a-In-Ga-O (cation ratio In:Ga = 2:1), O atom (bonded to 4 In; to 3 In without the defect; 3.36 Å from the defect) at an O vacancy (charge +2; the missing O was bonded to 3 In and 1 Ga; nearest metals Ga at 2.1 Å, In at 2.2 Å, In at 2.6 Å, In at 2.6 Å and Ga at 3.3 Å)
functional: r2SCAN meta-GGA
remark: such values missed their lab check; a learned potential made the glass
C_Q(¹⁷O): -1.69 MHz
EFG tensor asymmetry: 0.05

AlHCl₂(a) → AlCl₂(a) + H(a) on the Ni(111) facet
functional: r²SCAN+rVV10//rev-vdW-DF2
remark: this method puts whole depositions too far uphill
ΔrE for separately adsorbed species: -0.70 eV

a-In-Ga-O (cation ratio In:Ga = 1:1), O atom (bonded to 3 In and 1 Ga; 3.43 Å from the defect) at an O vacancy (charge +2; the missing O was bonded to 1 In and 2 Ga; nearest metals Ga at 1.9 Å, In at 2.5 Å, Ga at 2.7 Å, In at 3.4 Å and Ga at 3.5 Å)
functional: LAK on r²SCAN geometries
remark: such values missed their lab check; a learned potential made the glass; includes a lasting rearrangement of the glass
C_Q(¹⁷O): 2.88 MHz

amorphous In-Zn oxide (In:Zn = 1:1), metal with a share of the trapped electrons at an O vacancy holding one H (charge -1; with two electrons trapped on metals)
functional: r²SCAN ΔSCF
remark: not checked against measurements; a learned potential made the glass; most sites may ionize in a larger cell; some sites aren't minima in HSE06; most sites are probably less stable than at charge +1
In 3d ΔBE spread (1σ over the 8 selected sites that are In): 0.23 eV

ZrO₂ (polar orthorhombic Pca2₁) doped with Sr on 3.12% of the cation sublattice and charge-balanced by vacancies on 1.56% of O sites, film orientation (001), 0% biaxial strain, Zr₃₁SrO₆₃ simulation cell, one quasi-random structure
functional: r²SCAN+rVV10
remark: not checked against measurements
calculated E_gap (counting any defect levels): 3.96 eV

amorphous Ta2O5 with 4.7 OH per nm², reaction O-H* + SiMe2(NMe2)2 → O-SiMe2(NMe2)* + HNMe2 (SiMe2(NMe2)2 = bis(dimethylamino)dimethylsilane), 1.27 nm² cell
functional: ωB97M-V//r²SCAN+rVV10
remark: r2SCAN+rVV10 missed its lab check on barriers; a lower path may exist; one patch of a glass that a learned potential made; the saddle may be that of another motion; the slab has a lower form
activation barrier from the adsorbed state: 0.43 eV
apparent barrier (transition state vs. separated reactants): -0.89 eV

Si2N2O (space group Cmc21), C on N's site, charge 0, C1 symmetry, atom: the defect's C, with 3 Si as neighbours
functional: RPBE at r²SCAN's lattice
Einstein frequency along the stiffest axis (all other atoms fixed): 906 1/cm

the gas-phase ion-pair formation e⁻ + Ni(CO)3(N2) → Ni(CO)2(N2)⁻ + CO⁺ + e⁻
functional: ωB97M-V//ωB97X-D3(BJ)
remark: not checked against measurements; the double hybrid and the other functionals disagree
0 K thermochemical threshold energy: 14.59 eV

parallel-plate capacitor of wurtzite-type Al₀.₆₇Sc₀.₃₃N(0001) with both Pt(111) plates grounded, 8 cation planes thick, ordered alloy with zigzag chains of the rarer cation, fcc Pt strained to fit the film, abrupt single-domain model, with 1/3 N added for each outermost cation at its top interface, polarized toward the top interface
functional: RPBE on r²SCAN+rVV10 geometries
remark: not checked against measurements
normal component of the electric field within the film (negative if directed against the polarisation): 1.9 MV/cm

Zn/Hf co-substituted wurtzite AlN with cation-site fractions of 16.7% Zn and 16.7% Hf, film orientation (0001), -3% biaxial strain, Al₃₂Zn₈Hf₈N₄₈ simulation cell, one quasi-random structure
functional: DFT-LDA
remark: the same calculation in r2SCAN+rVV10 missed its lab check
squared thickness-mode coupling factor k_t²: 6.6 %

6-atom Nb cluster on the bare TiN(100) surface, most stable cluster geometry obtained, surface reaction not included
functional: DFT (PBEsol)
remark: the same calculation in r2SCAN+rVV10 missed its lab check; a larger cell may hold a lower, longer shape
average adatom–adatom binding energy per atom of the cluster, isolated-adatom reference (positive = attractive): 2.37 eV
E_detach (one atom to an isolated adatom): 3.53 eV
formation energy per atom with respect to bulk metal: 1.36 eV
energy to split into supported clusters of 4 and 2 atoms: 2.31 eV
energy to split into supported clusters of 3 and 3 atoms: 4.22 eV

NaPt₃B (space group P6/mmm), at the r2SCAN equilibrium geometry
functional: HSE06 hybrid DFT
mean Fermi velocity vF: 8.79 ×10⁵ m/s

clean RuAl(110) surface, surface Al atom (bonded to 6 Ru and 4 Al, and to Si of the adsorbate; 0.1 Å above the adsorbate-free surface's top heavy atom) beside intact adsorbed SiI4, adsorbed at a surface density of 1.00 × 10¹⁴ per cm²
functional: r²SCAN ΔSCF on r²SCAN+rVV10 geometries
remark: its lab check passed, but had no case like this; at best metastable, as a reacted form is lower
Al 2p3/2 chemical shift referenced to the substrate's own Al 2p3/2 line: 0.27 eV
Al 2p3/2 BE shift from the substrate line (initial-state part only): 0.43 eV
relaxation contribution to the Al 2p3/2 chemical shift with respect to the substrate peak: -0.16 eV

methylated amorphous SiO2 (a model of SiOCH), with 2.8 Si-CH3 and 1.4 OH per nm², reaction O-H* + Si(nPr)Cl3 → O-Si(nPr)Cl2* + HCl (Si(nPr)Cl3 = trichloro(propyl)silane), 1.45 nm² cell
functional: rev-vdW-DF2//r²SCAN+rVV10
remark: r2SCAN+rVV10 missed its lab check on barriers; one patch of a glass that a learned potential made; the slab may have a lower form
activation barrier from the adsorbed state: 1.08 eV
apparent barrier (transition state vs. separated reactants): 0.45 eV

N(CH₃)₃ on Rh(111) with 9.9 preadsorbed AlCl per nm², surface cell area 1.01 nm²
functional: rev-vdW-DF2
remark: this method missed its lab check on clean surfaces; it binds differently on the clean surface
change in adsorbate binding energy from the clean surface (positive = weakened, negative = strengthened): 0.95 eV

bulk InP (F-43m) in which 3.12% of the phosphorus sites are occupied by silicon (impurity density 6.1×10²⁰ cm⁻³), periodic impurity array (q = 0), undoped r2SCAN+rVV10 latt. params., w/o SOC
functional: LAK on r²SCAN geometries
remark: not checked against measurements
ratio of free-hole concentration to dopant concentration: 1